DFT results

Within r2SCAN+rVV10, dicobalt hexacarbonyl tert-butylacetylene adsorbed on AlN(0001), with NH2 on three in four of the top Al atoms and NH3 on the rest (coverage 1.00 per nm², intact) (remark: the slab has an unscreened polarization field) is found to have a min. nonbonded d(H···N), H in adsorbate, N in surface of 2.06 Å, a largest Δd(Co-Co) on adsorption of 0.016 Å and a largest adsorption-induced change in Co-C bond length of 0.012 Å.